First-principles data

When MnMgBi2S4Br2 (space group C2/m) is calculated with r2SCAN, the electron effective mass m* is 0.50 m_0. When Ba2HfSe4 (space group P21/m) is calculated with r2SCAN+rVV10, the electron effective mass m* is 0.72 m_0. We ran r2SCAN on sodium rhodium tin oxide (Na3Rh3SnO8) (space group R-3m) and found that its electron effective mass m* is 0.90 m_0. We ran r2SCAN on HfCu2Te2S (space group C2/m) and found that its electron effective mass m* is 0.91 m_0.